Computed values

r²SCAN predicts that the (10-10) surface of IrNi [R-3m] (6.1 Å film) has an electronic DOS in a window of about ±0.2 eV centered on the Fermi energy of 1.506 states/eV per atom.
r²SCAN gives the (11-20) surface plane of CaPdAgZn [R3m] (film 8.8 angstroms in thickness) an electronic DOS in a window of about ±0.2 eV centered on the Fermi energy of 0.422 states/eV per atom.
r²SCAN predicts that the (10-10) surface plane of TiCu2Al [P6_3/mmc] (film 10.6 angstroms in thickness) has an electronic DOS in a window of about ±0.2 eV centered on the Fermi energy of 0.535 states/eV per atom.
vdW-DF3-opt2 gives the (001) surface plane of Ti3CuAl2 [P2/m] (film 6.8 angstroms in thickness) an electronic DOS in a window of about ±0.2 eV centered on the Fermi energy of 1.242 states/eV per atom.
HSEsol gives the (0001) surface plane of D019 Co3Pt (film 8.2 angstroms in thickness) (remark: doubtful) an electronic DOS in a window of about ±0.2 eV centered on the Fermi energy of 0.230 states/eV per atom and a spin polarization P close to the Fermi level of -24.51 %.
PBEsol+SOC predicts that the (100) surface plane of UIrSi3 [I4mm] (film 4.1 angstroms in thickness) has an electronic DOS in a window of about ±0.2 eV centered on the Fermi energy of 1.388 states/eV per atom, a maximum atom-resolved spin moment of 1.555 μ_B and a max. abs. orbital moment on a single atom of 2.215 μ_B.
GGA-PBEsol predicts that the (101) surface plane of La9Ga4 [I4/m] (film 4.7 angstroms in thickness) has an electronic DOS in a window of about ±0.2 eV centered on the Fermi energy of 1.863 states/eV per atom.
r²SCAN gives a slab model of the (010) surface of Sr2CuGe2 (slab thickness of about 9 Å, surface indexed in the ordered cell) an electronic DOS in a window of about ±0.2 eV centered on the Fermi energy of 0.576 states/eV per atom.
r²SCAN predicts that a (001) film of Au2Cu3 (about 15 Å thick) has an electronic DOS in a window of about ±0.2 eV centered on the Fermi energy of 0.284 states/eV per atom.
LDA (VWN) gives BiGaSnTe [R3m] an electronic DOS in a window of about ±0.2 eV centered on the Fermi energy of 0.123 states/eV per atom.
HSE predicts that the (110) surface plane of Mg4La2PtAg [Amm2] (film 9.7 angstroms in thickness) has an electronic DOS in a window of about ±0.2 eV centered on the Fermi energy of 0.591 states/eV per atom.
r²SCAN predicts that the (110) surface of TaAu2Cu [P4mm] (6.1 Å film) has an electronic DOS in a window of about ±0.2 eV centered on the Fermi energy of 0.637 states/eV per atom.
vdW-DF3-opt2 gives the (010) surface plane of Ti2NbSn [Cmcm] (film 9.6 angstroms in thickness) an electronic DOS in a window of about ±0.2 eV centered on the Fermi energy of 1.285 states/eV per atom.
HSE predicts that the (100) surface plane of BaInP [Pnma] (film 7.6 angstroms in thickness) (remark: doubtful) has an electronic DOS in a window of about ±0.2 eV centered on the Fermi energy of 0.242 states/eV per atom.
GGA-PBEsol gives the (110) surface plane of Y3Zn2Ga [P4/mmm] (film 5.0 angstroms in thickness) an electronic DOS in a window of about ±0.2 eV centered on the Fermi energy of 1.402 states/eV per atom.
r2SCAN+D3(BJ) gives the (100) surface plane of Ti2NbGe2 [P4/mbm] (film 10.2 angstroms in thickness) an electronic DOS in a window of about ±0.2 eV centered on the Fermi energy of 0.759 states/eV per atom.
LDA predicts that a nanosheet of Zr2TiTe6 [C2/m] (N = 2 layers) has an electronic DOS in a window of about ±0.2 eV centered on the Fermi energy of 0.356 states/eV per atom.
vdW-DF2 gives the (11-20) surface plane of Ti4GeC2Bi [P-6m2] (film 4.7 angstroms in thickness) an electronic DOS in a window of about ±0.2 eV centered on the Fermi energy of 0.612 states/eV per atom.
GGA-PBEsol gives Sc5Rh4Sn [P4/mmm] an electronic DOS in a window of about ±0.2 eV centered on the Fermi energy of 0.383 states/eV per atom, a VRH shear modulus G of 52.28 GPa, an isotropic Young's modulus in the Voigt–Reuss–Hill (VRH) scheme of 137.1 GPa, an elastic constant C11 of 227.8 GPa, an elastic constant C12 of 60.63 GPa and an elastic constant C13 of 82.77 GPa.
r²SCAN predicts that the (110) surface plane of Co2PdNi2 [I4/mmm] (film 7.2 angstroms in thickness) has an electronic DOS in a window of about ±0.2 eV centered on the Fermi energy of 0.956 states/eV per atom, a spin polarization P close to the Fermi level of -73.99 % and a maximum atom-resolved spin moment of 2.193 μ_B.
vdW-DF3-opt2 gives the (10-11) surface plane of ScCo6Ge4Si2 [P6/mmm] (film 3.7 angstroms in thickness) an electronic DOS in a window of about ±0.2 eV centered on the Fermi energy of 0.829 states/eV per atom.
LDA predicts that a slab model of the (010) surface of AuAg4Sn (slab thickness of about 9 Å, surface indexed in the ordered cell) has an electronic DOS in a window of about ±0.2 eV centered on the Fermi energy of 0.358 states/eV per atom.
GGA-PBEsol gives a slab model of the (100) surface of Sc2Au2Zn3 (approximately 9 Å thick, indexed in the ordered unit cell, with Ag on the outermost Au sites) an electronic DOS in a window of about ±0.2 eV centered on the Fermi energy of 0.843 states/eV per atom.
HISS gives the (100) surface plane of Ni7Ge2Si [I4/mmm] (film 7.2 angstroms in thickness) an electronic DOS in a window of about ±0.2 eV centered on the Fermi energy of 0.370 states/eV per atom.
rev-vdW-DF2 gives the (010) surface plane of Ti4CoAl3 [Cm] (film 7.5 angstroms in thickness) an electronic DOS in a window of about ±0.2 eV centered on the Fermi energy of 1.135 states/eV per atom.
mBEEF predicts that BaMgPdAl [R3m] has an electronic DOS in a window of about ±0.2 eV centered on the Fermi energy of 0.709 states/eV per atom and a mean magnitude of the group velocity on the Fermi surface of 4.620 10⁵ m/s.
GGA-PBEsol gives the (10-10) surface plane of Rh2Al3 [P-3m1] (film 10.8 angstroms in thickness) (remark: doubtful) an electronic DOS in a window of about ±0.2 eV centered on the Fermi energy of 0.476 states/eV per atom.
HSE predicts that the (010) surface plane of Zr5CN4 [Immm] (film 6.9 angstroms in thickness) (remark: doubtful) has an electronic DOS in a window of about ±0.2 eV centered on the Fermi energy of 0.178 states/eV per atom.
HSE gives the (010) surface of LaPtGeSi [P21/m] (13.0 Å film) an electronic DOS in a window of about ±0.2 eV centered on the Fermi energy of 0.339 states/eV per atom.
TASK predicts that AlBiS2 [P2/c] has an electronic DOS in a window of about ±0.2 eV centered on the Fermi energy of 0.087 states/eV per atom.
LDA predicts that the (11-20) surface of BaCaAg2Zn2 [P-3m1] (9.3 Å film) has an electronic DOS in a window of about ±0.2 eV centered on the Fermi energy of 0.602 states/eV per atom.
r²SCAN predicts that a slab model of the (010) surface of TiPd (approximately 11 Å thick, indexed in the ordered unit cell, with Au on the outermost Pd sites) has an electronic DOS in a window of about ±0.2 eV centered on the Fermi energy of 1.180 states/eV per atom.